Computed values

Calculations on MgHfAs2 in No. 160 with PET-OMAD-S (machine-learned potential) yield a min. optical phonon freq. at Γ (imag. as negative) of 115.0 1/cm.

With DFT-r2SCAN, we obtain for the (010) surface of HfIrAl2 in Cmcm (9.6 Å film) an electron work function of 3.57 eV.

Calculations on a (100)-oriented RhCo5Ni2 surface in No. 59 (6.0 Å slab) with DFT-r2SCAN (remark: doubtful: it includes the strain energy of another functional's geometry) yield a γ_surf of 2.16 J m-2.

With MACE-MPA-0 (machine-learned potential), we obtain for ordered PdSe1.25S0.75 in No. 146 a GH of 22.31 GPa, a Young's modulus E in the Hill approximation of 60.48 GPa, a maximum zone-centre phonon frequency ω_max of the modelled cell of 276.8 1/cm, a Poisson's ratio νH in the Hill approximation of 0.356, a vL (polycrystal) of 3.902 km/s and a polycrystalline transverse sound velocity of 1.846 km/s.

Calculations on a neutral indium-on-gold antisite defect (InAu) (site 1 of 3) in Ca2Au4InAl3 in No. 115 (30 atoms per supercell) with DFT-r2SCAN yield an average outward displacement of the defect's nearest neighbors of 0.167 Å and a greatest distance moved by any host atom of 0.175 Å.

Calculations on a (001) surface slab of zirconium disulfide (thickness ≈ 13 Å) with DFT-PBEsol yield an ionization potential of 5.82 eV.

With optB88-vdW, we obtain for Cl substituting for Te (3-fold site) in AsTe2 in C2/m (1 in 24) (remark: doubtful: it includes the strain energy of another functional's geometry) a substitutional energy of -1.07 eV.

With DFT-r2SCAN, we obtain for a (111) surface slab of Rh3Ga (~13 Å thick, outermost Ga replaced by Pt) an electron work function of 5.27 eV.